Computed values

AlV4C3 MAX phase
functional: r²SCAN
highest phonon frequency: 753 cm-1
mean phonon frequency: 420 cm-1
Debye temperature of the mean phonon frequency: 806 K
widest phonon gap: 134 cm-1
zero point energy: 78.2 meV/atom
isochoric specific heat at 298 K: 0.530 J/(g K)